Calculated properties

Calculations on 3-atom palladium cluster on an unsupported MoS2 monolayer with one out of 16 upper-layer S atoms missing (lowest-energy flat-lying configuration) with r²SCAN+rVV10 (remark: the flat form isn't level) yield a shortest Pd-Pd internuclear distance in the cluster of 2.64 Å, a shortest adsorbate–S(surface) distance of 2.30 Å, a total Bader charge of the cluster of 0.04 e, a net spin magnetization of the cluster by Hirshfeld partitioning of 0.0 μB and a cluster adhesion energy referenced to the unrelaxed gas-phase cluster in its supported shape (positive means bound) of 6.45 eV.